{"compound": "(11-20)-oriented Ga3InAs2Sb2 surface", "space_group": "No. 156", "system": "4.3 Å thick layer", "method": "PBEsol", "ionization potential [eV]": 5.15}
{"compound": "ordered Sn0.75Ge0.25Se2", "space_group": "No. 164", "system": "2D sheet, 1 ML", "method": "LDA", "ionization potential [eV]": 6.15}
{"compound": "(11-20)-oriented MgS2 surface", "space_group": "No. 166", "system": "10.0 Å thick layer", "method": "r2SCAN+D4", "ionization potential [eV]": 5.19}
{"compound": "CdBiS2Br", "space_group": "C2/m", "system": "(100) surface, 13.2 Å film", "method": "PBE", "ionization potential [eV]": 5.09}
{"compound": "Ti2N2O", "space_group": "Cmc21", "system": "(110) surface, 20.8 Å film", "method": "HSE06", "remark": "doubtful: the cells may differ in a second way, such as a distortion that only some of them made, so their differences needn't come from the stated change", "ionization potential [eV]": 4.44}
{"compound": "(100)-oriented beta-Ga2O3 surface", "space_group": "No. 12", "system": "12.1 Å thick layer", "method": "PW91", "ionization potential [eV]": 7.07}
{"compound": "(11-20)-oriented ordered Cd0.5Zn0.5O surface", "space_group": "No. 156", "system": "10.1 Å thick layer", "method": "PBEsol", "ionization potential [eV]": 5.79}
{"compound": "(001)-oriented WZnO4 surface", "space_group": "No. 13", "system": "12.3 Å thick layer", "method": "WC", "ionization potential [eV]": 7.72}
{"compound": "InAs", "system": "(110)-oriented film, with a thickness of about 9 Å", "method": "HSEsol", "ionization potential [eV]": 5.35}
{"compound": "(010)-oriented Ta2O5 surface", "space_group": "No. 65", "system": "6.6 Å thick layer", "method": "revPBE", "ionization potential [eV]": 5.21}
{"compound": "Ga3In2Sb5", "space_group": "R3m", "system": "(11-20) surface, 8.9 Å film", "method": "LDA", "ionization potential [eV]": 4.66}
{"compound": "PbTe", "space_group": "P63/mmc", "system": "(010) surface, 15.5 Å film", "measured": "PbTe (Fm-3m): ionisation energy 5 eV (photoemission threshold)", "method": "PBEsol", "ionization potential [eV]": 4.55}